Simulation summary

According to r2SCAN, a terminal O with a dangling bond, attached to one Si, near the interface of SiO2 on Si(111) in model 2 (d_int = 0.7 Å (in a-SiO2, from interface #2)) (remark: one site in one model; the same calculation in HSE06 missed its lab check) has a thermodynamic charge-state transition energy (0/-1) from the top of the silicon valence band of 0.16 eV. At the HISS level, oxygen vacancy near the interface of silicon (001) with HfSiO4 (lower Si(001) face, interface 2 with a-HfSiO4, site 5.7 Å into the HfSiO4, bonded to 2 Si) (remark: one site in one model; one charge is only metastable; the same calculation in HSE06 missed its lab check) shows a thermodynamic charge-state transition energy (+1/0) from the top of the silicon valence band of -0.70 eV. According to HISS, oxygen vacancy near the interface of silicon (001) with Si4O5N2 (distance to interface 2 = 1.3 Å, in a-Si4O5N2, Si coordination number 2) (remark: one site in one model; one charge is only metastable; the same calculation in HSE06 missed its lab check) has a thermodynamic charge-state transition energy (+2/0) from the top of the silicon valence band of -0.72 eV and a thermodynamic charge-state transition energy (+1/0) from the top of the silicon valence band of -1.57 eV.